DFT results

We ran harmonic transition-state theory on r2SCAN+rVV10//rev-vdW-DF2 on SiBr2CH3* dissociation to CH3* + SiBr2* on Si-terminated WSi2(112) (tetragonal phase) (remark: the same calculation in rev-vdW-DF2 missed its lab check on barriers; only an estimate, as no saddle converged) and found that its log10(kf/s⁻¹) at 200 °C is 1.5, its log10(kf/s⁻¹) at 300 °C is 3.4, its log10(kf/s⁻¹) at 400 °C is 4.7 and its lg(k_rev/s⁻¹) at 300 °C, site-normalised, unit coverages is 0.3.

We ran harmonic transition-state theory on RPBE//rev-vdW-DF2 on CH2OH(ads) → HCHO(ads) + H(ads) on the Ru(10-15) surface and found that its log10(kf/s⁻¹) at 200 °C is 7.8, its log10(kf/s⁻¹) at 300 °C is 8.7, its log10(kf/s⁻¹) at 400 °C is 9.4 and its lg(k_rev/s⁻¹) at 300 °C, site-normalised, unit coverages is 2.8.

When dissociation of adsorbed SiCl3OC(CH3)(CHC(CH3)(O)) into adsorbed acetylacetonate (acac) and adsorbed SiCl3 on the Co/Si-terminated (100) surface of CoSi (acac: acetylacetonate) is calculated with harmonic transition-state theory on r2SCAN+rVV10//rev-vdW-DF2 (remark: the same calculation in rev-vdW-DF2 missed its lab check on barriers; a lower, chelated state may have been missed; only an estimate, as no saddle converged; the slab's lower magnetic state isn't used), the log10(kf/s⁻¹) at 200 °C is 4.5, the log10(kf/s⁻¹) at 300 °C is 6.0 and the log10(kf/s⁻¹) at 400 °C is 7.1.

When decomposition of adsorbed C2H5 to adsorbed CH3 and adsorbed CH2 on the Ir(211) surface is calculated with harmonic transition-state theory on r2SCAN+rVV10//rev-vdW-DF2 (remark: the same calculation in rev-vdW-DF2 missed its lab check on barriers), the log10(kf/s⁻¹) at 200 °C is 2.5, the log10(kf/s⁻¹) at 300 °C is 4.4, the log10(kf/s⁻¹) at 400 °C is 5.7 and the lg(k_rev/s⁻¹) at 300 °C, site-normalised, unit coverages is -1.2.

We ran harmonic transition-state theory on RPBE//rev-vdW-DF2 on the reaction MoH2Cp2* → MoH2(Cp)* + (Cp)* on Mo(321) (remark: the saddle has no imaginary mode on a rigid slab; it probably has a faster way to split) and found that its log10(kf/s⁻¹) at 200 °C is 13.0, its log10(kf/s⁻¹) at 300 °C is 13.0, its log10(kf/s⁻¹) at 400 °C is 12.9, its lg(k_rev/s⁻¹) at 300 °C, site-normalised, unit coverages is 0.1 and its log10 of the probability of reaction per surface impingement from the gas at 300 °C is 0.0.

We ran harmonic transition-state theory on rev-vdW-DF2 on dissociation of adsorbed Ti(C2H5)(CH3)Cl2 into Ti(C2H4)(CH3)Cl2* and H* on Al-terminated Al3Ti(110) (remark: this method missed its lab check on barriers; further bonds break past the saddle) and found that its log10(kf/s⁻¹) at 200 °C is 2.8, its log10(kf/s⁻¹) at 300 °C is 4.6, its log10(kf/s⁻¹) at 400 °C is 5.9 and its lg(k_rev/s⁻¹) at 300 °C, site-normalised, unit coverages is 7.0.

When the reaction Ti(N(CH3)2)2CpN* + H* → Ti(N(CH3)2)CpN* + HN(CH3)2* on N/Ti-terminated TiN(100) is calculated with harmonic transition-state theory on optB88-vdW//rev-vdW-DF2 (remark: the same calculation in rev-vdW-DF2 missed its lab check on barriers), the log10 of the forward reaction rate per site in s⁻¹ at unit coverages and 200 °C is 2.2, the log10 of the forward reaction rate per site in s⁻¹ at unit coverages and 300 °C is 4.1, the log10 of the forward reaction rate per site in s⁻¹ at unit coverages and 400 °C is 5.5 and the lg(k_rev/s⁻¹) at 300 °C, site-normalised, unit coverages is -4.1.

We ran harmonic transition-state theory on RPBE//rev-vdW-DF2 on the reaction Ta(N(CH3)2)2* → Ta(CH3NCH2)(N(CH3)2)* + H* on N-terminated ε-TaN(10-11) (remark: the barrier may be too low, as DFT didn't follow the whole path) and found that its log10(kf/s⁻¹) at 200 °C is 5.8, its log10(kf/s⁻¹) at 300 °C is 6.9, its log10(kf/s⁻¹) at 400 °C is 7.6 and its lg(k_rev/s⁻¹) at 300 °C, site-normalised, unit coverages is 1.4.

When breakdown of B2 already adsorbed on mixed aluminum/nickel-terminated NiAl(110) into 2 adsorbed boron atoms is calculated with harmonic transition-state theory on optB88-vdW//rev-vdW-DF2 (remark: the same calculation in rev-vdW-DF2 missed its lab check on barriers; the surface itself rearranges; the saddle has no imaginary mode on a rigid slab), the log10(kf/s⁻¹) at 200 °C is 2.3, the log10(kf/s⁻¹) at 300 °C is 4.2 and the log10(kf/s⁻¹) at 400 °C is 5.5.

We ran harmonic transition-state theory on RPBE//rev-vdW-DF2 on CH2C(a) → CH2(a) + C(a), Mo3Si(110), Si termination and found that its log10(kf/s⁻¹) at 200 °C is -6.0, its log10(kf/s⁻¹) at 300 °C is -2.7, its log10(kf/s⁻¹) at 400 °C is -0.3 and its lg(k_rev/s⁻¹) at 300 °C, site-normalised, unit coverages is 7.1.

When the SiF2CH3* ⟶ CH3* + SiF2* dissociation on the mixed Ru/Si-terminated (110) facet of RuSi (CsCl type) is calculated with harmonic transition-state theory on optB88-vdW//rev-vdW-DF2 (remark: the same calculation in rev-vdW-DF2 missed its lab check on barriers), the log10(kf/s⁻¹) at 200 °C is 1.2, the log10(kf/s⁻¹) at 300 °C is 3.2, the log10(kf/s⁻¹) at 400 °C is 4.6 and the lg(k_rev/s⁻¹) at 300 °C, site-normalised, unit coverages is 8.1.

We ran harmonic transition-state theory on rev-vdW-DF2 on H elimination from cyclo[CH(SiH3)CHCHCHCH]* to give cyclo[CH(SiH2)CHCHCHCH]* + H* on the Si-terminated (011) face of PtSi (b < a < c) (remark: this method missed its lab check on barriers; DFT didn't follow the whole path) and found that its log10(kf/s⁻¹) at 200 °C is 7.4, its log10(kf/s⁻¹) at 300 °C is 8.1, its log10(kf/s⁻¹) at 400 °C is 8.7, its lg(k_rev/s⁻¹) at 300 °C, site-normalised, unit coverages is 1.0 and its log10 of the probability of reaction per surface impingement from the gas at 300 °C is 0.0.

We ran harmonic transition-state theory on rev-vdW-DF2 on the reaction Al(C2H5)3Cl* + Ti(CH3)Cl2* → Al(C2H5)2Cl* + Ti(C2H5)(CH3)Cl2* on Al-terminated γ-TiAl(110) (remark: this method missed its lab check on barriers) and found that its log10 of the forward reaction rate per site in s⁻¹ at unit coverages and 200 °C is 7.7, its log10 of the forward reaction rate per site in s⁻¹ at unit coverages and 300 °C is 8.4, its log10 of the forward reaction rate per site in s⁻¹ at unit coverages and 400 °C is 8.8 and its lg(k_rev/s⁻¹) at 300 °C, site-normalised, unit coverages is 3.2.

When the reaction CH3CH2OH* → CH3CH2O* + H* on Ni(111) is calculated with harmonic transition-state theory on r2SCAN+rVV10//rev-vdW-DF2 (remark: the same calculation in rev-vdW-DF2 missed its lab check on barriers), the log10(kf/s⁻¹) at 200 °C is 5.0, the log10(kf/s⁻¹) at 300 °C is 6.3, the log10(kf/s⁻¹) at 400 °C is 7.3, the lg(k_rev/s⁻¹) at 300 °C, site-normalised, unit coverages is -1.1 and the log10 of the probability of reaction per surface impingement from the gas at 300 °C is -3.0.

When the dissociation of SiI2N(C(CH3)(NCH(CH3)2))(CH(CH3)2)* into iPr-amd* and SiI2* on Si-terminated NiSi2(111) (iPr-amd: N,N'-diisopropylacetamidinate) is calculated with harmonic transition-state theory on r2SCAN+rVV10//rev-vdW-DF2 (remark: the same calculation in rev-vdW-DF2 missed its lab check on barriers; a reactant or product has no intact minimum; further bonds break past the saddle), the log10(kf/s⁻¹) at 200 °C is 4.4, the log10(kf/s⁻¹) at 300 °C is 6.0 and the log10(kf/s⁻¹) at 400 °C is 7.1.

We ran harmonic transition-state theory on r2SCAN+rVV10//rev-vdW-DF2 on the elementary step SiH3SiH2SiH2* → SiH2SiH2* + SiH3* over the Si termination of hexagonal MoSi2(10-11) (remark: the same calculation in rev-vdW-DF2 missed its lab check on barriers; a bond is so stretched that an adsorbate may be little more than its pieces; only an estimate, as no saddle converged; further bonds break past the saddle) and found that its log10(kf/s⁻¹) at 200 °C is 3.4, its log10(kf/s⁻¹) at 300 °C is 5.1 and its log10(kf/s⁻¹) at 400 °C is 6.2.

We ran harmonic transition-state theory on r2SCAN+rVV10//rev-vdW-DF2 on the surface reaction CH3CH(CH3)NCCHNC(CH)CH3_ads → CH3CH(CH3)NCCHNC(C)CH3_ads + H_ads on CoAl(110), Al/Co termination (remark: the same calculation in rev-vdW-DF2 missed its lab check on barriers; the program warned about an electronic state; the slab's lower magnetic state isn't used) and found that its log10(kf/s⁻¹) at 200 °C is 6.4, its log10(kf/s⁻¹) at 300 °C is 7.6 and its log10(kf/s⁻¹) at 400 °C is 8.5.

We ran harmonic transition-state theory on r2SCAN+rVV10//rev-vdW-DF2 on the reaction Al(hfac)(CH3)* → Al(CH3)* + hfac* on Rh(211) (hfac: hexafluoroacetylacetonate) (remark: the same calculation in rev-vdW-DF2 missed its lab check on barriers; the slab's lower magnetic state isn't used) and found that its log10(kf/s⁻¹) at 200 °C is -1.4, its log10(kf/s⁻¹) at 300 °C is 1.3, its log10(kf/s⁻¹) at 400 °C is 3.2 and its lg(k_rev/s⁻¹) at 300 °C, site-normalised, unit coverages is 6.9.

We ran harmonic transition-state theory on r2SCAN+rVV10//rev-vdW-DF2 on the reaction SiBr* + H* → HBr* + Si* on Si-terminated NbSi2(10-12) (remark: the same calculation in rev-vdW-DF2 missed its lab check on barriers; the saddle has no imaginary mode on a rigid slab) and found that its log10 of the forward reaction rate per site in s⁻¹ at unit coverages and 200 °C is -8.3, its log10 of the forward reaction rate per site in s⁻¹ at unit coverages and 300 °C is -4.6, its log10 of the forward reaction rate per site in s⁻¹ at unit coverages and 400 °C is -1.9 and its lg(k_rev/s⁻¹) at 300 °C, site-normalised, unit coverages is 9.9.

We ran harmonic transition-state theory on optB88-vdW//rev-vdW-DF2 on the reaction SiH3* → SiH2* + H* on Si-terminated CoSi2(111) (remark: the same calculation in rev-vdW-DF2 missed its lab check on barriers) and found that its log10(kf/s⁻¹) at 200 °C is 9.3, its log10(kf/s⁻¹) at 300 °C is 9.8, its log10(kf/s⁻¹) at 400 °C is 10.2 and its lg(k_rev/s⁻¹) at 300 °C, site-normalised, unit coverages is 8.2.

When CH(a) → C(a) + H(a) over the Al/Sc-terminated Al3Sc(111) facet is calculated with harmonic transition-state theory on r2SCAN+rVV10//rev-vdW-DF2 (remark: the same calculation in rev-vdW-DF2 missed its lab check on barriers), the log10(kf/s⁻¹) at 200 °C is -2.1, the log10(kf/s⁻¹) at 300 °C is 0.6 and the log10(kf/s⁻¹) at 400 °C is 2.5.

When the CH3C* + O* → CH2C* + OH* step on the (0001) surface of Co is calculated with harmonic transition-state theory on optB88-vdW//rev-vdW-DF2 (remark: the same calculation in rev-vdW-DF2 missed its lab check on barriers), the log10 of the forward reaction rate per site in s⁻¹ at unit coverages and 200 °C is -0.7, the log10 of the forward reaction rate per site in s⁻¹ at unit coverages and 300 °C is 1.6, the log10 of the forward reaction rate per site in s⁻¹ at unit coverages and 400 °C is 3.3 and the lg(k_rev/s⁻¹) at 300 °C, site-normalised, unit coverages is 6.3.

We ran harmonic transition-state theory on RPBE//rev-vdW-DF2 on the reaction HCl* + O* → OH* + Cl* on Si-terminated MnP-type RhSi(011) (axes b < a < c) and found that its log10 of the forward reaction rate per site in s⁻¹ at unit coverages and 200 °C is 12.2, its log10 of the forward reaction rate per site in s⁻¹ at unit coverages and 300 °C is 12.3, its log10 of the forward reaction rate per site in s⁻¹ at unit coverages and 400 °C is 12.4 and its lg(k_rev/s⁻¹) at 300 °C, site-normalised, unit coverages is -7.8.

We ran harmonic transition-state theory on rev-vdW-DF2 on dissociation of adsorbed SiCl2F into SiClF* and Cl* on Si-terminated TaSi2(10-12) (remark: this method missed its lab check on barriers) and found that its log10(kf/s⁻¹) at 200 °C is 10.9, its log10(kf/s⁻¹) at 300 °C is 11.2, its log10(kf/s⁻¹) at 400 °C is 11.4 and its lg(k_rev/s⁻¹) at 300 °C, site-normalised, unit coverages is 9.5.